DFT results

Si-I, Siᵢ-Ge_Si complex, charge -1, spin 1/2, about Cs symmetry, nucleus: Si with 4 Si at 2.35 to 2.36 Å, 4.33 Å from the atom with the most spin, mean of 2 alike by PBEsol on HSE06 geometries (remark: probably depends on the cell's size; sensitive to the k-mesh) → Voronoi spin population of the atom 0.022 electrons